Ca2BN2Br (R-3m) | PBEsol+D3(BJ) | calculated band gap: 2.89 eV
Ba2PtAu (Amm2, No. 38) | r2SCAN (remark: doubtful: two programs disagree under PBEsol) | lattice constant b: 4.432 Å | longest distance from Pt to its first shell of neighbours: 3.402 Å
delafossite silver aluminium oxide (R-3m, No. 166), under biaxial strain of -0.8% in the (0001) plane | HSE06 | calculated smallest direct gap: 4.180 eV
Ba3MgAg2 (P4/mmm) | r2SCAN | volume: 36.6 Å³ per atom